When the reaction Ti(N(CH3)2)2(Cp)* → Ti(N(CH3)2)2* + (Cp)* on N/Ti-terminated TiN(100) is calculated with harmonic transition-state theory on RPBE//rev-vdW-DF2 (remark: DFT didn't follow the whole path), the log10 of the forward rate coefficient in s⁻¹ at 200 °C is 2.9, the log10 of the forward rate coefficient in s⁻¹ at 300 °C is 4.9, the log10 of the forward rate coefficient in s⁻¹ at 400 °C is 6.3 and the log₁₀(k_−1/s⁻¹), reverse step, per site with θ = 1 for each reacting adsorbate, T = 300 °C is 8.2.

When the H-transfer step from adsorbed CH3C to the Ru(10-15) surface, CH3C* → CH2C* + H* is calculated with harmonic transition-state theory on rev-vdW-DF2 (remark: this method missed its lab check on barriers), the log10 of the forward rate coefficient in s⁻¹ at 200 °C is 8.3, the log10 of the forward rate coefficient in s⁻¹ at 300 °C is 9.0, the log10 of the forward rate coefficient in s⁻¹ at 400 °C is 9.5 and the log₁₀(k_−1/s⁻¹), reverse step, per site with θ = 1 for each reacting adsorbate, T = 300 °C is 4.4.

When the elementary step *Al(CH3)2 + *MoO2Br2 → *Al(CH3)2Br + *MoO2Br on the Mo(111) surface is calculated with harmonic transition-state theory on optB88-vdW//rev-vdW-DF2 (remark: the same calculation in rev-vdW-DF2 missed its lab check on barriers; the barrier may be too low, as DFT didn't follow the whole path), the base-10 logarithm of the per-site forward rate constant in s⁻¹ at 200 °C and unit coverages is 6.4, the base-10 logarithm of the per-site forward rate constant in s⁻¹ at 300 °C and unit coverages is 7.4, the base-10 logarithm of the per-site forward rate constant in s⁻¹ at 400 °C and unit coverages is 8.1 and the log₁₀(k_−1/s⁻¹), reverse step, per site with θ = 1 for each reacting adsorbate, T = 300 °C is 4.0.

We ran harmonic transition-state theory on r2SCAN+rVV10//rev-vdW-DF2 on the conversion of Al(N(CH3)2)F2(ad) to Al(N(CH3)2)F(ad) + F(ad) on the mixed Al/Co termination of CoAl(110) (remark: the same calculation in rev-vdW-DF2 missed its lab check on barriers; no saddle was found on the path; the slab's lower magnetic state isn't used) and found that its log10 of the forward rate coefficient in s⁻¹ at 200 °C is 7.7, its log10 of the forward rate coefficient in s⁻¹ at 300 °C is 8.9, its log10 of the forward rate coefficient in s⁻¹ at 400 °C is 9.7, its log₁₀(k_−1/s⁻¹), reverse step, per site with θ = 1 for each reacting adsorbate, T = 300 °C is 13.1 and its log10 of the reaction probability per gas-surface collision at 300 °C is 0.0.

We ran harmonic transition-state theory on RPBE//rev-vdW-DF2 on SiCl3N(CH3)2* → N(CH3)2* + SiCl3* on TiSi2(021) (C49, Si-term., a < c < b) (remark: only an estimate, as no saddle converged; the reactant is unbound in this method, so this means little) and found that its log10 of the forward rate coefficient in s⁻¹ at 200 °C is -6.8, its log10 of the forward rate coefficient in s⁻¹ at 300 °C is -3.4 and its log10 of the forward rate coefficient in s⁻¹ at 400 °C is -1.0.

We ran harmonic transition-state theory on rev-vdW-DF2 on MoO(NH2)Cl2* → MoOCl2* + NH2* on the Mo/N-terminated β-Mo2N(001) surface (remark: this method missed its lab check on barriers) and found that its log10 of the forward rate coefficient in s⁻¹ at 200 °C is 0.1, its log10 of the forward rate coefficient in s⁻¹ at 300 °C is 2.4, its log10 of the forward rate coefficient in s⁻¹ at 400 °C is 4.0 and its log₁₀(k_−1/s⁻¹), reverse step, per site with θ = 1 for each reacting adsorbate, T = 300 °C is 8.9.

We ran harmonic transition-state theory on optB88-vdW//rev-vdW-DF2 on the reaction Ir(EtCp)(chd)* → Ir(chd)* + (EtCp)* on Ir(211) (chd: 1,3-cyclohexadiene) (remark: the same calculation in rev-vdW-DF2 missed its lab check on barriers) and found that its log10 of the forward rate coefficient in s⁻¹ at 200 °C is 12.0, its log10 of the forward rate coefficient in s⁻¹ at 300 °C is 12.1, its log10 of the forward rate coefficient in s⁻¹ at 400 °C is 12.3, its log₁₀(k_−1/s⁻¹), reverse step, per site with θ = 1 for each reacting adsorbate, T = 300 °C is -0.2 and its log10 of the reaction probability per gas-surface collision at 300 °C is 0.0.

When cyclo[CCHCHCHCHCH]* + O* → cyclo[CCCHCHCHCH]* + OH* on Rh(211) is calculated with harmonic transition-state theory on optB88-vdW//rev-vdW-DF2 (remark: the same calculation in rev-vdW-DF2 missed its lab check on barriers), the base-10 logarithm of the per-site forward rate constant in s⁻¹ at 200 °C and unit coverages is 1.3, the base-10 logarithm of the per-site forward rate constant in s⁻¹ at 300 °C and unit coverages is 3.4, the base-10 logarithm of the per-site forward rate constant in s⁻¹ at 400 °C and unit coverages is 4.8 and the log₁₀(k_−1/s⁻¹), reverse step, per site with θ = 1 for each reacting adsorbate, T = 300 °C is 3.3.

When BCl* → B* + Cl* on Co(0001) is calculated with harmonic transition-state theory on RPBE//rev-vdW-DF2, the log10 of the forward rate coefficient in s⁻¹ at 200 °C is -1.4, the log10 of the forward rate coefficient in s⁻¹ at 300 °C is 1.0, the log10 of the forward rate coefficient in s⁻¹ at 400 °C is 2.7 and the log₁₀(k_−1/s⁻¹), reverse step, per site with θ = 1 for each reacting adsorbate, T = 300 °C is 6.8.

We ran harmonic transition-state theory on optB88-vdW//rev-vdW-DF2 on the reaction AlH2* → AlH* + H* on Pt(111) (remark: the same calculation in rev-vdW-DF2 missed its lab check on barriers; a bond is so stretched that an adsorbate may be little more than its pieces) and found that its log10 of the forward rate coefficient in s⁻¹ at 200 °C is 12.7, its log10 of the forward rate coefficient in s⁻¹ at 300 °C is 12.7 and its log10 of the forward rate coefficient in s⁻¹ at 400 °C is 12.8.

When dissociation of adsorbed SiHI2 into adsorbed SiHI and an adsorbed I atom on Ni-terminated δ-Ni2Si(100) (axes b < a < c) is calculated with harmonic transition-state theory on optB88-vdW//rev-vdW-DF2 (remark: the same calculation in rev-vdW-DF2 missed its lab check on barriers; no saddle was found on the path; further bonds break past the saddle), the log10 of the forward rate coefficient in s⁻¹ at 200 °C is 13.0, the log10 of the forward rate coefficient in s⁻¹ at 300 °C is 13.1, the log10 of the forward rate coefficient in s⁻¹ at 400 °C is 13.1 and the log₁₀(k_−1/s⁻¹), reverse step, per site with θ = 1 for each reacting adsorbate, T = 300 °C is 8.4.

We ran harmonic transition-state theory on RPBE//rev-vdW-DF2 on the decomposition of the BN adsorbate to B and N adatoms on silicon-terminated NbSi2(10-12) (remark: the surface itself rearranges) and found that its log10 of the forward rate coefficient in s⁻¹ at 200 °C is 3.3, its log10 of the forward rate coefficient in s⁻¹ at 300 °C is 5.0, its log10 of the forward rate coefficient in s⁻¹ at 400 °C is 6.3 and its log₁₀(k_−1/s⁻¹), reverse step, per site with θ = 1 for each reacting adsorbate, T = 300 °C is 4.6.

When the decomposition of chemisorbed or physisorbed CH3I to surface-bound CH3 and I on Al/Sc-terminated Al3Sc(111) is calculated with harmonic transition-state theory on optB88-vdW//rev-vdW-DF2 (remark: the same calculation in rev-vdW-DF2 missed its lab check on barriers), the log10 of the forward rate coefficient in s⁻¹ at 200 °C is 6.4, the log10 of the forward rate coefficient in s⁻¹ at 300 °C is 7.5, the log10 of the forward rate coefficient in s⁻¹ at 400 °C is 8.3, the log₁₀(k_−1/s⁻¹), reverse step, per site with θ = 1 for each reacting adsorbate, T = 300 °C is -5.5 and the log10 of the reaction probability per gas-surface collision at 300 °C is -0.9.

When the reaction Cu(Cp)* → Cu(cyclo[CCHCHCHCH])* + H* on Al-terminated θ-CuAl2(001) is calculated with harmonic transition-state theory on rev-vdW-DF2 (remark: this method missed its lab check on barriers), the log10 of the forward rate coefficient in s⁻¹ at 200 °C is -0.5, the log10 of the forward rate coefficient in s⁻¹ at 300 °C is 1.7, the log10 of the forward rate coefficient in s⁻¹ at 400 °C is 3.3 and the log₁₀(k_−1/s⁻¹), reverse step, per site with θ = 1 for each reacting adsorbate, T = 300 °C is 2.0.

When the reaction Ti(CH3)2(Cp)* → Ti(CH3)(Cp)* + CH3* on Al-terminated Al3Ti(110) is calculated with harmonic transition-state theory on rev-vdW-DF2 (remark: this method missed its lab check on barriers), the log10 of the forward rate coefficient in s⁻¹ at 200 °C is 11.9, the log10 of the forward rate coefficient in s⁻¹ at 300 °C is 12.1, the log10 of the forward rate coefficient in s⁻¹ at 400 °C is 12.2 and the log₁₀(k_−1/s⁻¹), reverse step, per site with θ = 1 for each reacting adsorbate, T = 300 °C is 9.8.

We ran harmonic transition-state theory on r2SCAN+rVV10//rev-vdW-DF2 on HF_ads → F_ads + H_ads on RhAl(110), Al/Rh-terminated (remark: the same calculation in rev-vdW-DF2 missed its lab check on barriers) and found that its log10 of the forward rate coefficient in s⁻¹ at 200 °C is 11.5, its log10 of the forward rate coefficient in s⁻¹ at 300 °C is 11.5, its log10 of the forward rate coefficient in s⁻¹ at 400 °C is 11.4, its log₁₀(k_−1/s⁻¹), reverse step, per site with θ = 1 for each reacting adsorbate, T = 300 °C is 1.2 and its log10 of the reaction probability per gas-surface collision at 300 °C is -0.3.

When the H-transfer step from adsorbed CH3CH2CH2CH3 to the Ni(111) surface, CH3CH2CH2CH3* → CH3CH2CH2CH2* + H* is calculated with harmonic transition-state theory on r2SCAN+rVV10//rev-vdW-DF2 (remark: the same calculation in rev-vdW-DF2 missed its lab check on barriers), the log10 of the forward rate coefficient in s⁻¹ at 200 °C is 4.3, the log10 of the forward rate coefficient in s⁻¹ at 300 °C is 5.6, the log10 of the forward rate coefficient in s⁻¹ at 400 °C is 6.6, the log₁₀(k_−1/s⁻¹), reverse step, per site with θ = 1 for each reacting adsorbate, T = 300 °C is 6.0 and the log10 of the reaction probability per gas-surface collision at 300 °C is -5.0.

We ran harmonic transition-state theory on RPBE//rev-vdW-DF2 on the fragmentation of adsorbed CH3NH2 into CH3 and NH2 adspecies on Al-terminated RuAl(100) (remark: the program warned about an electronic state) and found that its log10 of the forward rate coefficient in s⁻¹ at 200 °C is -4.2, its log10 of the forward rate coefficient in s⁻¹ at 300 °C is -1.1 and its log10 of the forward rate coefficient in s⁻¹ at 400 °C is 1.1.

When SiFCH3(ads) → SiCH3(ads) + F(ads) on Si-terminated NiSi2(111) is calculated with harmonic transition-state theory on optB88-vdW//rev-vdW-DF2 (remark: the same calculation in rev-vdW-DF2 missed its lab check on barriers), the log10 of the forward rate coefficient in s⁻¹ at 200 °C is 6.6, the log10 of the forward rate coefficient in s⁻¹ at 300 °C is 7.6, the log10 of the forward rate coefficient in s⁻¹ at 400 °C is 8.3 and the log₁₀(k_−1/s⁻¹), reverse step, per site with θ = 1 for each reacting adsorbate, T = 300 °C is 5.5.

We ran harmonic transition-state theory on rev-vdW-DF2 on the surface reaction AlH(CH3)2* + Ti(CH3)Cl3* → AlH(CH3)2Cl* + Ti(CH3)Cl2* on the Al-terminated γ-TiAl(110) surface (remark: this method missed its lab check on barriers) and found that its base-10 logarithm of the per-site forward rate constant in s⁻¹ at 200 °C and unit coverages is 2.7, its base-10 logarithm of the per-site forward rate constant in s⁻¹ at 300 °C and unit coverages is 4.6 and its base-10 logarithm of the per-site forward rate constant in s⁻¹ at 400 °C and unit coverages is 5.9.

We ran harmonic transition-state theory on r2SCAN+rVV10//rev-vdW-DF2 on the O-transfer step from adsorbed HCOO to the W(110) surface, HCOO* → HCO* + O* (remark: the same calculation in rev-vdW-DF2 missed its lab check on barriers; the saddle has no imaginary mode on a rigid slab; the saddle is mainly another motion than the bond's breaking) and found that its log10 of the forward rate coefficient in s⁻¹ at 200 °C is 10.6, its log10 of the forward rate coefficient in s⁻¹ at 300 °C is 11.0, its log10 of the forward rate coefficient in s⁻¹ at 400 °C is 11.3 and its log₁₀(k_−1/s⁻¹), reverse step, per site with θ = 1 for each reacting adsorbate, T = 300 °C is -5.7.

When the decomposition of chemisorbed or physisorbed CHNH to surface-bound CNH and H on Si/Ti-terminated Ti5Si3(0001) is calculated with harmonic transition-state theory on rev-vdW-DF2 (remark: this method missed its lab check on barriers; the program warned about an electronic state; the barrier may be too low, as DFT didn't follow the whole path), the log10 of the forward rate coefficient in s⁻¹ at 200 °C is 3.3, the log10 of the forward rate coefficient in s⁻¹ at 300 °C is 5.1, the log10 of the forward rate coefficient in s⁻¹ at 400 °C is 6.3 and the log₁₀(k_−1/s⁻¹), reverse step, per site with θ = 1 for each reacting adsorbate, T = 300 °C is -1.3.

We ran harmonic transition-state theory on RPBE//rev-vdW-DF2 on the elementary step cyclo[CH2CH2CH2CHCH]* → cyclo[CH2CH2CHCHCH]* + H* on the Ni/Si-terminated NiSi(111) surface and found that its log10 of the forward rate coefficient in s⁻¹ at 200 °C is 1.8, its log10 of the forward rate coefficient in s⁻¹ at 300 °C is 3.8, its log10 of the forward rate coefficient in s⁻¹ at 400 °C is 5.3, its log₁₀(k_−1/s⁻¹), reverse step, per site with θ = 1 for each reacting adsorbate, T = 300 °C is -0.4 and its log10 of the reaction probability per gas-surface collision at 300 °C is -8.4.

We ran harmonic transition-state theory on r2SCAN+rVV10//rev-vdW-DF2 on the reaction MoO2Cl2* + Si* → MoO2Cl* + SiCl* on Mo/Si-terminated tetragonal MoSi2(110) (remark: the same calculation in rev-vdW-DF2 missed its lab check on barriers) and found that its base-10 logarithm of the per-site forward rate constant in s⁻¹ at 200 °C and unit coverages is 2.2, its base-10 logarithm of the per-site forward rate constant in s⁻¹ at 300 °C and unit coverages is 4.2, its base-10 logarithm of the per-site forward rate constant in s⁻¹ at 400 °C and unit coverages is 5.6 and its log₁₀(k_−1/s⁻¹), reverse step, per site with θ = 1 for each reacting adsorbate, T = 300 °C is 7.1.